According to r2SCAN+U, Ti$_{2}$AlO$_{5}$ in Cmc2$_{1}$ has a largest atom-resolved magnetic moment of 0.61 Bohr magnetons, a magnetization of 0.00 T and a min(E$_{non}$-FM) − E$_{FM}$ of -3 meV per magnetic atom.
According to r2SCAN+U, Li4Fe7O12 in P21 has a largest atom-resolved magnetic moment of 3.95 Bohr magnetons, a magnetization of 0.00 T and a min(E$_{non}$-FM) − E$_{FM}$ of -88 meV per magnetic atom.
At the DFT (r2SCAN) level, Cr3CAs in Cmcm shows a largest atom-resolved magnetic moment of 2.53 Bohr magnetons, a magnetization of 0.55 T, an absolute value of the spin polarization at E$_{F}$ of 79 % and a min(E$_{non}$-FM) − E$_{FM}$ of -149 meV per magnetic atom.
At the DFT (r2SCAN) level, Mn$_{4}$C in Pm-3m shows a largest atom-resolved magnetic moment of 4.33 Bohr magnetons, a magnetization of 1.00 T, an absolute value of the spin polarization at E$_{F}$ of 22 % and a min(E$_{non}$-FM) − E$_{FM}$ of -228 meV per magnetic atom.
At the DFT (r2SCAN) level, CoMn$_{3}$Pr$_{2}$Ge$_{4}$ in P-4m2 (remark: 4f moments left out) shows a largest atom-resolved magnetic moment of 3.74 Bohr magnetons, a magnetization of 0.28 T, an absolute value of the spin polarization at E$_{F}$ of 1 % and a min(E$_{non}$-FM) − E$_{FM}$ of -85 meV per magnetic atom.
At the r2SCAN+U level, zircon-type praseodymium chromate(V) (remark: 4f moments left out) shows a largest atom-resolved magnetic moment of 0.75 Bohr magnetons, a magnetization of 0.00 T and a min(E$_{non}$-FM) − E$_{FM}$ of -10 meV per magnetic atom.
At the DFT (r2SCAN) level, CdPd$_{12}$Mn$_{3}$ in P4/mmm (remark: the magnetic order is undecided) shows a largest atom-resolved magnetic moment of 4.19 Bohr magnetons, a magnetization of 0.00 T, an absolute value of the spin polarization at E$_{F}$ of 0.00 % and a min(E$_{non}$-FM) − E$_{FM}$ of -5 meV per magnetic atom.
At the DFT (r2SCAN) level, LaMnSbO6 in P312 shows a largest atom-resolved magnetic moment of 2.52 Bohr magnetons, a magnetization of 0.00 T and a min(E$_{non}$-FM) − E$_{FM}$ of -3 meV per magnetic atom.
At the DFT (r2SCAN) level, Al$_{13}$Mn$_{2}$ in P-1 shows a largest atom-resolved magnetic moment of 2.23 Bohr magnetons, a magnetization of 0.00 T, an absolute value of the spin polarization at E$_{F}$ of 0.00 % and a min(E$_{non}$-FM) − E$_{FM}$ of -57 meV per magnetic atom.
At the DFT (r2SCAN) level, Cr$_{3}$TlS$_{5}$ in C2/m (remark: the magnetic order is undecided) shows a largest atom-resolved magnetic moment of 2.75 Bohr magnetons, a magnetization of 0.00 T and a min(E$_{non}$-FM) − E$_{FM}$ of -16 meV per magnetic atom.
At the r2SCAN+U+rVV10 level, Magnéli phase V$_{6}$O$_{11}$ shows a largest atom-resolved magnetic moment of 1.38 Bohr magnetons, a magnetization of 0.55 T and a min(E$_{non}$-FM) − E$_{FM}$ of 5 meV per magnetic atom.
At the hybrid DFT (HSE06) level, vanadium dioxide (VO$_{2}$) in P-1 (remark: the magnetic order is undecided) shows a largest atom-resolved magnetic moment of 0.76 Bohr magnetons, a magnetization of 0.34 T and a min(E$_{non}$-FM) − E$_{FM}$ of 0.0 meV per magnetic atom.
At the DFT (r2SCAN) level, Fe3Ga3Si2 in P-1 shows a largest atom-resolved magnetic moment of 1.93 Bohr magnetons, a magnetization of 0.00 T, an absolute value of the spin polarization at E$_{F}$ of 0.00 % and a min(E$_{non}$-FM) − E$_{FM}$ of -30 meV per magnetic atom.
According to DFT (r2SCAN), Fe$_{2}$Y$_{2}$Ba$_{4}$O$_{11}$ in Pmc2$_{1}$ has a largest atom-resolved magnetic moment of 3.00 Bohr magnetons, a magnetization of 0.00 T and a min(E$_{non}$-FM) − E$_{FM}$ of -4 meV per magnetic atom.
At the r2SCAN+U level, Ti6VO12 in P1 shows a largest atom-resolved magnetic moment of 1.49 Bohr magnetons, a magnetization of 0.30 T and a min(E$_{non}$-FM) − E$_{FM}$ of 5 meV per magnetic atom.
According to DFT (r2SCAN), LaScGe in I4/mmm has a largest atom-resolved magnetic moment of 0.26 Bohr magnetons, a magnetization of 0.15 T, an absolute value of the spin polarization at E$_{F}$ of 61 % and a min(E$_{non}$-FM) − E$_{FM}$ of 8 meV per magnetic atom.